With hybrid DFT (HSE06), we obtain for a neutral vacancy on the Mo sublattice (V_{Mo}) (next to 8 Mo) in Mo2Ta [P4/mmm] (in the tantalum-rich limit, using a cell of 24 atoms) (remark: doubtful: it includes the strain energy of another functional's geometry) a formation energy E_f of 4.81 eV.
With SevenNet-l3i5 (machine-learned potential), we obtain for a neutral vacancy on the Al sublattice (V_{Al}) (site 1 of 2) in Al4Ru5Ta [P-1] (30-atom supercell, elemental reference states) a formation energy E_f of 3.96 eV.